Hg1 Pb1 Te2 (P3m1) by SevenNet-l3i5 (machine-learned potential) => E_f -0.20 eV per atom
O9 Pb3 Ti2 Zr1 (Pm) by GGA-PBEsol => E_f -2.42 eV per atom
ScGa3O6 (Cm) by r²SCAN => E_f -2.46 eV per atom
F2 Hg1 (P4₂/mnm) by PBE+D4 => E_f -1.38 eV per atom [measured: F2 Hg1 (Fm-3m): formation enthalpy -405 kJ/mol (298 K)]
S5 Ta1 V1 (C2/m) by LAK (remark: doubtful: it includes the strain energy of another functional's geometry) => E_f -0.74 eV per atom
Pd1 Pt1 Si1 (I-4m2) by LDA (remark: doubtful: it includes the strain energy of another functional's geometry) => E_f -0.67 eV per atom
Ga1 In1 Sb2 (P3m1) by RPBE => E_f -0.14 eV per atom
Hf3V2N5 (Immm) by GGA-PBE (remark: doubtful: it includes the strain energy of another functional's geometry) => E_f -1.38 eV per atom
Bi1 S2 Ta1 (R-3m) by PET-OMAD-S (machine-learned potential) => E_f -0.15 eV per atom
Ag3 Sb1 Te4 (Pm-3m) by rSCAN (remark: doubtful: it includes the strain energy of another functional's geometry) => E_f 0.11 eV per atom
Ca1 Cu5 (F-43m) by GGA-PBE => E_f -0.05 eV per atom
Ti3Ta3Al2C4 (P3m1) by LDA (remark: doubtful: it includes the strain energy of another functional's geometry) => E_f -0.75 eV per atom